Computed values

crystal & space group & theory & remark & result \\
\hline
rhombohedral Fe₃V₅O₁₂ & R3, #146 & r2SCAN+U & - & magnetic moment 0.25 Bohr magnetons per atom \\
tetragonal ordered Cr₂As₀.₇₅P₀.₂₅ & P4mm, #99 & DFT-r2SCAN & - & formation enthalpy -0.23 eV atom⁻¹ \\
hexagonal ScHfTe₂ & P6₃/mmc, #194 & DFT-r2SCAN & - & density 8.21 g/cm3; cohesive energy 4.74 eV atom⁻¹; D(EF) 0.51 per eV per atom \\
cubic TaRu₃ & Pm3̄m, #221 & DFT-r2SCAN & - & shear modulus 137 GPa; elastic modulus (E) 358 GPa \\
NaPdI3 & P2/m & r2SCAN+rVV10 & - & V/N 38.5 Å³ per atom \\
Cs2Be2O3 & R-3m & r2SCAN+rVV10 & - & V/N 18.4 Å³ per atom \\
Ba3PbN & Pm-3m & DFT-PBE & - & magnetic moment 0.09 Bohr magnetons per atom \\
orthorhombic cesium lead bromide & - & r2SCAN+rVV10 & - & formation enthalpy -1.49 eV atom⁻¹ \\
Ca5NiZn4 & P-1 & DFT-r2SCAN & - & magnetic moment 0.00 Bohr magnetons per atom \\
monoclinic manganese(III) fluoride & C2/c, #15 & DFT-HSE06 & - & Heyd–Scuseria–Ernzerhof (HSE06) energy gap Eg 2.38 eV \\
trigonal RbY₂AsS₂ & P3̄m1, #164 & DFT-r2SCAN & - & ΔE for S(s) release 3.98 eV atom⁻¹; relative mass loss Δm/m0 for the first S removal step 8.0 % \\
trigonal GeICl & P3m1, #156 & rev-vdW-DF2 & - & density 4.28 g/cm3; energy relative to competing phases 18 meV per atom \\
tetragonal ordered Rb₀.₅Na₀.₅NiF₃ & P4/mmm, #123 & r2SCAN+rVV10 & - & density 4.51 g/cm3; energy relative to competing phases 31 meV per atom; cohesive energy 4.31 eV atom⁻¹ \\
orthorhombic CsAlH₂ & Cmcm, #63 & DFT-HSE06 & - & V/N 24.0 Å³ per atom \\
hexagonal MgMn₆P₄ & P6̄m2, #187 & DFT-PBE & - & formation enthalpy -0.56 eV atom⁻¹ \\
monoclinic Ca₄Gd₃I₁₇ & Cm, #8 & DFT-r2SCAN & the magnetic order is undecided & largest atomic magnetic moment 7.01 Bohr magnetons; μ0M 0.21 T; energy advantage of parallel spin alignment over the best alternative arrangement 0.0 meV per magnetic atom \\